Relaxed structures from a DFT study of an ordered alloy with In on 1 of 6 Ga sites in GaN (P63mc); wurtzite structure, neutral Ga5InN6 cell of symmetry P31m, in shear on (10-10) along [-12-10]

They can include metastable forms, forms that only their symmetry keeps from distorting, and reference structures, such as a clean host or a free molecule. Many lattices were held, and may come from another functional.

The crystal with its guest (Ga5InN6), relaxed in r2SCAN with the lattice free:
{"group": "P31m", "cell": {"a": 5.625, "c": 5.272}, "sites": [["Ga", "2b", "1/3", "2/3", 0.0008], ["Ga", "3c", 0, 0.3408, 0.4991], ["In", "1a", 0, 0, 0.0027], ["N", "1a", 0, 0, 0.5916], ["N", "2b", "1/3", "2/3", 0.6277], ["N", "3c", 0, 0.3597, 0.1299]]}
